- rock-salt HfN, nitrogen vacancy (V_{N}) diffusion, path: the easiest: r2SCAN on a learned potential's paths migration barrier 3.30 eV
- bixbyite Sc2O3 (Ia-3), interstitial hafnium diffusion, 2+ charge state, unpaired electrons: 2: HSE06 migration barrier (in all three dimensions) 2.24 eV
- NaIr2P2 (I4/mmm): r2SCAN nearest neighbours (Ir–P) 2.34 Å, nearest neighbours (Na–P) 3.25 Å
- Pr3SbO7 (Cmcm), (201) surface, ending in O (out of PrO2) over O (out of PrO2), PrSbO (out of PrSbO2) and PrO2 and, on the other side, ending in O (out of PrSbO2) over PrO (out of PrO2), O, PrO (out of PrO2) and PrSbO2: r2SCAN mean surface energy 1.37 J/m², filled surface states above valence top 0.77 eV, empty surface states below conduction bottom 0.14 eV, mean tensile surface stress averaged over directions 0.2 N/m